With r²SCAN with HSE06 band edges, we obtain for Sr at the Ba position (Sr_Ba) in Ba2 Ge1 (space group Pnma, #62) (4c site (0.15, 0.25, 0.58), most favorable growth conditions for this defect) a formation energy for EF in the middle of the band gap of -0.04 eV.

Calculations on the (110) surface of Th2AlH4 (space group I4/mcm) (ending in half a plane of H over Th) with r2SCAN yield a work function Φ of 2.9 eV.

Calculations on a Cs vacancy (V_Cs) in Cs2 N12 Pd1 (space group P2₁/c, #14) with r²SCAN with HSE06 band edges (remark: further charges may be stable) yield a (0/−) charge transition level above the VBM of 1.10 eV and a (0/−) charge transition level below the CBM of 1.90 eV.

With r²SCAN+rVV10, we obtain for the (0001) surface of MnTi2S6 (space group P-3m1) (ending in S over Ti, S, S and Mn) a magnetic moment within the atomic spheres of the uppermost Mn atoms of 3.04 μB.

With HSE06, we obtain for the (100) surface of PbC2O4·2H2O (space group Pnma) (ending in 2 O over PbH2, from the bulk band edges) an ionization potential (IP) of 6.8 eV.

Calculations on the (11-20) surface of 4H-ZnS (space group P6₃mc, #186) (top layer ZnS, then ZnS) with r2SCAN yield a mean of the two principal surface stresses (tension positive) of 0.1 N/m.

Calculations on the (100) surface of half-Heusler ScNiBi (top layer ScBi, then Ni, from the bulk band edges) with r2SCAN yield an ionization potential (IP) of 3.6 eV.

Calculations on the (100) surface of Ir1 Mg1 Rh1 V1 (space group P4mm, #99) (top layer RhIr, then MgV and, on the other side, top layer MgV, then RhIr) with r2SCAN yield an average surface energy of 2.37 J/m^2 and a tensile surface stress averaged over both faces and all in-plane directions of -0.2 N/m.

With r2SCAN, we obtain for the (001) surface of berthierite (FeSb2S4) (space group Pnma) (ending in S over S and Fe) a mean of the two principal surface stresses (tension positive) of 0.3 N/m.

With r²SCAN+rVV10 with HSE06 band edges, we obtain for Ga at the Ge position (Ga_Ge) in Ge1 S2 (space group P4₂/nmc, #137) (remark: further charges may be stable) a (0/−) charge transition level above the VBM of 0.80 eV and a (0/−) charge transition level below the CBM of 1.46 eV.

With r2SCAN, we obtain for dilute B at the Ge position (B_Ge) in Ge2 Pd2 Y1 (space group I4/mmm, #139) (remark: with a chemical potential of -0.35 eV for the replaced atom) an enthalpy of solution from the pure element of 0.85 eV.

Calculations on the (103) surface of As2 Co2 Sr1 (space group I4/mmm, #139) (top layer Co, then As) with r2SCAN yield a work function Φ of 3.7 eV.